rev-vdW-DF2 run on a-SiO₂ (4.1 OH/nm²), band of the Mo-O stretch of O bonded to Mo (one mode per cell) at the reacting site before the step O-H* + O-MoOCl3* → (O)2MoOCl2* + HCl (earlier: MoOCl4 binds at O-H and loses Cl as HCl), lateral cell size 1.5 nm² (remark: not checked against measurements; one small patch, and a learned potential made the glass) finished: infrared band strength per cell for out-of-plane polarisation = 0.0 km/mol
rev-vdW-DF2 run on (0001) face of beta-Si₃N₄ carrying 6.0 NH₂ sites and 6.0 NH sites per nm², band of the bend of CH bonded to two C and Ru (mixed with the C-C stretch of CH bonded to two C and Ru; the highest in wavenumber of 4 such; one mode per cell) at the reacting site after the step N-H* + Ru(EtCp)(dmpd) → N-Ru(EtCp)* + Hdmpd (dmpd = 2,4-dimethylpentadienyl), lateral cell size 1.5 nm² (remark: not checked against measurements; the product may have lower forms) finished: infrared band strength per cell for out-of-plane polarisation = 0.2 km/mol
GGA-PBEsol run on hydroxylated monoclinic HfO₂(001) slab carrying 7.6 bridging OH groups per square nanometer, band of the Hf-Cl stretch of Cl bonded to Hf (the higher in wavenumber of 2 such; one mode per cell) at the reacting site before the step O-H* + O-HfCl3* → (O)2HfCl2* + HCl (earlier: HfCl4 binds at O-H and loses Cl as HCl; one surface proton had also moved), lateral cell size 1.1 nm² (remark: not checked against measurements) finished: infrared band strength per cell for out-of-plane polarisation = 24 km/mol
r²SCAN+rVV10 run on otherwise clean Si(111)-2×2 with adatoms, band of the Ge-H stretch of GeH bonded to three Si (one mode per cell) at the reacting site before the step H* + H* → H2(g) (at an adatom and the nearest rest atom (Si-H and Ge-H)), lateral cell size 1.5 nm² (remark: not checked against measurements) finished: infrared band strength per cell for out-of-plane polarisation = 12 km/mol